## Ge dangling bond backed by Si_2Ge, with added Cl, in the interface region of SiO2 on a strain-relaxed Si0.5Ge0.5(001) substrate, 0.9 Å into the Si0.5Ge0.5 from interface 1
hybrid DFT (HSE06) results
remark: one site in one model; the site was built around H, so may be tight; a lower structure may be missing; not checked against measurements
binding energy (positive if bound) relative to a free Cl atom (charge 0 before and after): 3.34 eV
binding energy (positive if bound) relative to a free Cl atom (Fermi level at the VBM of Si0.5Ge0.5): 3.34 eV
binding energy (positive if bound) relative to a free Cl atom (Fermi level at mid-gap of Si0.5Ge0.5): 3.18 eV
binding energy (positive if bound) relative to a free Cl atom (Fermi level at the CBM of Si0.5Ge0.5): 2.72 eV

## a regular Si-Si bond with added Cl near the interface of SiO2 on Si(001) (model 3), 1.6 Å into the Si from interface 1
DFT (r2SCAN) results
remark: one site in one model; the passivant doesn't stay bonded at the defect; the defect moves or rebonds away from this site; its depth differs with its charge; not checked against measurements
binding energy (positive if bound) relative to a free Cl atom (charge 0 before and after): 1.70 eV
binding energy (positive if bound) relative to a free Cl atom (Fermi level at the VBM of Si): 1.70 eV
binding energy (positive if bound) relative to a free Cl atom (Fermi level at mid-gap of Si): 1.70 eV

## Cl-decorated V_N near the interface between SiO2 and GaN(1-100), 0.5 Å into the GaN from interface 1
HISS results
remark: one site in one model; the defect moves or rebonds away from this site; includes a wider rearrangement of the stack; not checked against measurements
binding energy (positive if bound) relative to a free Cl atom (Fermi level at the VBM of GaN): 0.98 eV
binding energy (positive if bound) relative to a free Cl atom (Fermi level at mid-gap of GaN): 3.01 eV

## As dangling bond (back-bonded to two Ga and one In) with added Cl near the Al2O3/In0.5Ga0.5As(110) interface, 1.0 Å into the In0.5Ga0.5As from interface 2, the lower (110) face of In0.5Ga0.5As against Al2O3
hybrid DFT (HSE06) results
remark: one site in one model; the site was built around H, so may be tight; a lower structure may be missing; the passivant also bonds to other atoms; a nearby site is lower; a lower state of another sort isn't counted; not checked against measurements
binding energy (positive if bound) relative to a free Cl atom (charge 0 before and after): 1.40 eV
binding energy (positive if bound) relative to a free Cl atom (Fermi level at the VBM of In0.5Ga0.5As): 1.28 eV
binding energy (positive if bound) relative to a free Cl atom (Fermi level at mid-gap of In0.5Ga0.5As): 1.02 eV
binding energy (positive if bound) relative to a free Cl atom (Fermi level at the CBM of In0.5Ga0.5As): 0.76 eV

## Si_db + Cl (site back-bonded to three Si) near the interface of a HfSiO4 film on a Si(001) substrate, 0.6 Å into the Si from interface 2, the lower (001) face of Si against HfSiO4
DFT (r2SCAN) results
remark: one site in one model; the site was built around H, so may be tight; a lower structure may be missing; not checked against measurements
binding energy (positive if bound) relative to a free Cl atom (charge 0 before and after): 3.96 eV
binding energy (positive if bound) relative to a free Cl atom (Fermi level at the VBM of Si): 3.96 eV
binding energy (positive if bound) relative to a free Cl atom (Fermi level at mid-gap of Si): 3.96 eV
binding energy (positive if bound) relative to a free Cl atom (Fermi level at the CBM of Si): 3.80 eV